DFT results

Q: What does PBEsol ΔSCF on HSE06 geometries give for a Ge atom (bonded to 2 Si at 2.41 to 2.58 Å and 2 Ge at 2.45 to 2.46 Å; 4.2 Å from the defect's centre; 7.7 Å into the Si0.5Ge0.5 from the other interface) at interstitial H (charge -1; 7.9 Å into the Si0.5Ge0.5 from the interface) in a stack of Si0.5Ge0.5(001)/SiO2 heterostructure with the Si0.5Ge0.5 epitaxially strained to Si (remark: atoms' shifts narrowly missed their lab check; one small model of the interface; the alloy is an ordered stand-in)?
A: The core-level Ge 2p binding-energy shift (relative to the same atom without the defect) is -0.63 eV, the initial-state part of the Ge 2p shift (relative to the same atom without the defect) is -0.59 eV and the final-state (screening) part of the Ge 2p shift (relative to the same atom without the defect) is -0.04 eV.

Q: What does PBEsol ΔSCF on r2SCAN geometries give for Ir at the Ge position in tetragonal GeO2 (charge -1, atom: Ge with 6 O at 1.84 to 1.93 Å, 2.9 Å from the defect) (remark: such values missed their lab check)?
A: The core-level Ge 2p binding-energy shift (relative to the perfect crystal) is -0.62 eV.

Q: What does HSE06 ΔSCF on r2SCAN geometries give for Bi at a substitutional site neighboring F at an interstitial site in Ge-I (at the measured lattice, charge 0, atom: Ge with 1 F at 1.94 Å, 3 Ge at 2.45 Å and 1 Bi at 2.80 Å, 1.9 Å from the defect) (remark: such values missed their lab check; one k-point can split like atoms by about 0.3 eV)?
A: The core-level Ge 2p binding-energy shift (relative to the perfect crystal) is 0.24 eV.

Q: What does r2SCAN ΔSCF give for Ge at the Y position neighboring N at the O position in cubic Y2O3 in Ia-3, No. 206 (charge -2, on the Y site with 6 O at 2.28 Å, atom: Ge with 1 N at 1.86 Å and 2 O at 2.23 to 2.40 Å, part of the defect) (remark: such values missed their lab check)?
A: The core-level Ge 2p binding-energy shift (relative to Ge on Y's site at charge +1) is -2.71 eV, the initial-state part of the Ge 2p shift (relative to Ge on Y's site at charge +1) is -2.35 eV and the final-state (screening) part of the Ge 2p shift (relative to Ge on Y's site at charge +1) is -0.36 eV.

Q: What does PBEsol ΔSCF on r2SCAN geometries give for C at the Al position neighboring Ge at the Al position in alpha-Al2O3 in R-3c, No. 167 (charge 0, atom: Ge with 6 O at 1.86 to 1.94 Å, part of the defect) (remark: such values missed their lab check)?
A: The core-level Ge 2p binding-energy shift (relative to Ge on Al's site at charge +1) is -1.00 eV.

Task: estimate the HSE06 ΔSCF result for a Ge atom (bonded to 3 Si at 2.42 to 2.71 Å and 1 Ge at 2.44 Å; 3.5 Å from the defect's centre; 6.5 Å into the Si0.75Ge0.25 from the other interface) at a Si vacancy (charge -2; 8.9 Å into the Si0.75Ge0.25 from the interface) in a stack of Si0.75Ge0.25(001)/SiO2 heterostructure with the Si0.75Ge0.25 epitaxially strained to Si (remark: atoms' shifts narrowly missed their lab check; one small model of the interface; the alloy is an ordered stand-in).
Answer: core-level Ge 2p binding-energy shift (relative to the same atom without the defect) -1.00 eV

Q: What does PBEsol ΔSCF on HSE06 geometries give for a Ge atom (bonded to 4 Si at 2.41 to 2.62 Å; 3.5 Å from the defect's centre; 6.4 Å into the Si0.75Ge0.25 from the other interface) at a Ge vacancy (charge -2; 7.6 Å into the Si0.75Ge0.25 from the interface) in a stack of fully strained Si0.75Ge0.25 on Si(001) (remark: atoms' shifts narrowly missed their lab check; one small model of the interface)?
A: The core-level Ge 2p binding-energy shift (relative to the mean line inside the Si0.75Ge0.25 without the defect) is -0.74 eV, the initial-state part of the Ge 2p shift (relative to the mean line inside the Si0.75Ge0.25 without the defect) is -0.67 eV and the final-state (screening) part of the Ge 2p shift (relative to the mean line inside the Si0.75Ge0.25 without the defect) is -0.07 eV.

Q: What does r2SCAN ΔSCF give for Ge at the Zr position neighboring Sc at the Zr position in monoclinic ZrO2 in P21/c, No. 14 (charge -1, atom: Ge with 6 O at 1.86 to 2.23 Å, part of the defect) (remark: such values missed their lab check)?
A: The core-level Ge 2p binding-energy shift (relative to Ge on Zr's site at charge 0) is -0.15 eV, the initial-state part of the Ge 2p shift (relative to Ge on Zr's site at charge 0) is -0.16 eV and the final-state (screening) part of the Ge 2p shift (relative to Ge on Zr's site at charge 0) is 0.01 eV.

Q: What does r2SCAN ΔSCF on HSE06 geometries give for a Ge atom (bonded to 3 Ge at 2.47 to 2.49 Å; 0.0 Å from the defect's centre; 1.3 Å into the Ge from the interface) at a Ge dangling bond (backed by three Ge) (charge -1; 1.3 Å into the Ge from the interface) in a stack of GeO2 on Ge(001) (remark: atoms' shifts narrowly missed their lab check; one small model of the interface)?
A: The core-level Ge 2p binding-energy shift (relative to the same atom without the defect) is -1.12 eV.